Calculated properties

Compound  Space group  System  experiment  Method  Remark  Result
BaSiP2O8  C2/m, monoclinic  -  -  DFT-PBEsol  doubtful  direction-averaged hole mass m_h (harmonic mean) 2.094 m_0
TaCoNiAl  F-43m, cubic  -  -  HSE12s  doubtful: a missing or small moment may come from starting with too little spin, or none  cell volume per atom 13 A^3/atom
MoAsP  Pca2_1, orthorhombic  biaxially strained by +1% in the (001) plane  -  DFT-HSE06  -  cell volume per atom 16 A^3/atom
C8H6S2  P2_1/c, monoclinic  -  -  HSE06+D3(BJ)  -  computed minimum direct band gap 3.533 eV
Mo3Te2S2  C2/m, monoclinic  -  -  DFT-PBEsol  -  ρ 7.516 g/cc; mean nearest-neighbour distance 2.454 Å; a-axis lattice constant 13.91 Å; cell parameter along the b axis 3.319 Å; lattice parameter c 6.449 Å; conventional unit cell angle β 115.7 deg
Cu2IrAl3  P4/mmm, tetragonal  -  -  DFT-HSE06  -  density of states N(E) averaged over approximately E_F ± 0.2 eV 0.208 states/eV per atom
Ta5Mn  Cmmm, orthorhombic  -4.5% biaxial strain parallel to (001), zero out-of-plane strain  -  DFT-r2SCAN  -  density of states N(E) averaged over approximately E_F ± 0.2 eV 0.863 states/eV per atom; E_strain 112.3 meV/atom; mean biaxial stress (tension positive) -26.21 GPa
Co3Pt2  P-3m1, trigonal  biaxially strained by -1.5% in the (0001) plane  -  PBEsol+SOC  -  density of states N(E) averaged over approximately E_F ± 0.2 eV 0.924 states/eV per atom; highest spin magnetic moment among all atomic sites 1.798 Bohr magnetons; maximum magnitude of the site-projected orbital moment 0.093 Bohr magnetons
In4TeSeS2  P1, triclinic  -  -  r2SCAN+D3(BJ)  -  cell volume per atom 30 A^3/atom
NbW2Mo4  I4mm  -  -  PET-OMat-S (machine-learned potential)  -  G_H 110.4 GPa; polycrystalline Young's modulus (Hill) 288.6 GPa; C11 436.3 GPa; C12 159.2 GPa; C13 157.1 GPa; C33 430.4 GPa
Cu3AsSe3  R3c  -  Cu3AsSe3 (phase not stated): formation enthalpy = -151.5 kJ/mol, or -0.2243 eV/atom (298 K, EMF)  optB88-vdW  doubtful: it includes the strain energy of another functional's geometry  formation energy 0.0 eV/atom
C2H6Hg  P2_1/c, monoclinic  +2.25% [001]/[010] shear strain  -  HLE17  -  computed band-gap energy 5.1 eV
UCu2P2O10  C2/m, monoclinic  -  -  DFT-HSE06  -  magnetic moment 0.0 μ_B/atom
VPbGe  P3_112, trigonal  -  -  WC  doubtful: the smearing may have much effect on the result  magnetic moment 0.1 μ_B/atom
MnPb4  Fmmm, orthorhombic  biaxially strained by -2% in the (001) plane  -  DFT-PBEsol  not the ground state  cell volume per atom 27 A^3/atom
SiSe2  C2/c  -  -  DFT-PBEsol  -  direction-averaged hole mass m_h (harmonic mean) 2.323 m_0